Simulation summary

compound & system & theory & remark & initial-state Zn 1s binding-energy shift (relative to its element's mean in the defect-free film) [eV] & initial-state Zn 1s binding-energy shift (relative to the same atom without the defect) [eV] \\
\hline
low-density amorphous InGaZnO$_4$ (5.24 g/cm³) & Zn atom (bonded to 4 O; 3.16 Å from the defect) at an O vacancy holding one H (charge -1; as H on metal; the missing O was bonded to 1 In, 1 Ga and 1 Zn; nearest metals In at 1.5 Å, Ga at 1.7 Å, Zn at 1.9 Å, Zn at 3.4 Å and Zn at 3.4 Å) & r2SCAN meta-GGA & not checked against measurements; a learned potential made the glass; metals trap two of the electrons, and in HSE06 such forms are almost never as stable as charge +1; without the cell's charged background, about 0.2 eV higher per unit of positive charge; with the core hole its sign may differ & 0.08 & 0.01 \\